First-principles data

Within DFT-LDA, ordered PdGe0.5Si0.5 in P4mm is found to have a formation enthalpy of -0.5 eV per atom. Within rVV10, Sn2Ge2SeTe3 in R3m is found to have a formation enthalpy of -0.2 eV per atom. Within RPA@r2SCAN, W2IrRh in P4/mmm is found to have a formation enthalpy of -0.2 eV per atom. Within MS-B86bl, PdAl2 in P-62m is found to have a formation enthalpy of -0.7 eV per atom. YTaN2 in P63/mmc was studied in DFT (PBEsol), where its formation enthalpy equals -1.6 eV per atom. CaRu2Zn2B in P4/mmm was studied in TPSS, where its formation enthalpy equals -0.2 eV per atom. Within DFT (PBEsol), intermetallic Ti4CdAg in P4/mmm is found to have a formation enthalpy of -0.1 eV per atom. MnCo2In in Fm-3m was studied in HSE06 hybrid DFT (remark: doubtful), where its formation enthalpy equals -0.2 eV per atom. Au2P2SeS3 in Cm was studied in rVV10, where its formation enthalpy equals -0.1 eV per atom. PtGeSe2Te2 in P-1 was studied in rVV10, where its formation enthalpy equals -0.2 eV per atom. Within DFT-LDA, Ge3In2S6 in R3m (remark: doubtful: it includes the strain energy of another functional's geometry) is found to have a formation enthalpy of -0.4 eV per atom. MgZn3S2Se2 in R3m was studied in r2SCAN meta-GGA, where its formation enthalpy equals -1.0 eV per atom. intermetallic Ta2Os in P-3m1 was studied in RPA@r2SCAN, where its formation enthalpy equals -0.3 eV per atom. NaBO2 in I-42d was studied in MACE-MPA-0 (machine-learned potential), where its formation enthalpy equals -2.3 eV per atom. When NaBO2 (R-3c) is measured, the formation enthalpy is -977 kJ/mol, or -2.531 eV/atom (298 K). Within MS-PBEl, intermetallic V2RhGa in P4/mmm is found to have a formation enthalpy of -0.4 eV per atom. intermetallic Mg2In in I4/mmm was studied in rSCAN, where its formation enthalpy equals -0.1 eV per atom. Within rVV10, YHBr2 in P6_3/mmc is found to have a formation enthalpy of -1.8 eV per atom. Within DFT (PBEsol), Pb4SnS3Se2 in Imm2 is found to have a formation enthalpy of -0.5 eV per atom. Within r2SCAN+D3(BJ), MgBiSbF8 in Cm is found to have a formation enthalpy of -2.9 eV per atom. intermetallic SrCuZn2Sn in Imm2 was studied in HSE06 hybrid DFT, where its formation enthalpy equals -0.3 eV per atom. the barium magnesium selenide Ba3MgSe4 in Pm-3m was studied in r2SCAN meta-GGA, where its formation enthalpy equals -2.0 eV per atom. Al3InP2As2 in Pmm2 was studied in SCAN (remark: doubtful: it includes the strain energy of another functional's geometry), where its formation enthalpy equals -0.6 eV per atom. the hafnium tantalum carbide Hf3TaC4 in Pmmm was studied in HSE06 hybrid DFT (remark: doubtful: it includes the strain energy of another functional's geometry), where its formation enthalpy equals -1.0 eV per atom. the yttrium gallium arsenide Y4GaAs5 in Imm2 was studied in PET-OMat-S (machine-learned potential), where its formation enthalpy equals -0.8 eV per atom. ordered Al0.75In0.25Te in I-42m was studied in LAK (remark: doubtful: it includes the strain energy of another functional's geometry), where its formation enthalpy equals 0.0 eV per atom. ordered Mg0.25Cd0.75F2 in Immm was studied in optB86b-vdW (remark: doubtful: it includes the strain energy of another functional's geometry), where its formation enthalpy equals -2.6 eV per atom. the titanium tin platinum selenide TiSnPtSe6 in Cm was studied in MACE-MPA-0+D3(BJ) (machine-learned potential), where its formation enthalpy equals -0.6 eV per atom. HfSi2O6 in Cm was studied in DFT-LDA (remark: doubtful: it includes the strain energy of another functional's geometry), where its formation enthalpy equals -3.2 eV per atom. Within DFT (PBEsol), B5P2As2Sb in Imm2 is found to have a formation enthalpy of -0.1 eV per atom. Be5MgS4Te2 in P3m1 was studied in r2SCAN meta-GGA, where its formation enthalpy equals -0.9 eV per atom. Within rSCAN, intermetallic NbPd2 in Cmcm (remark: doubtful: it includes the strain energy of another functional's geometry) is found to have a formation enthalpy of -0.4 eV per atom. intermetallic Mg3CuNi2In3 in P-62m was studied in r2SCAN meta-GGA, where its formation enthalpy equals -0.1 eV per atom.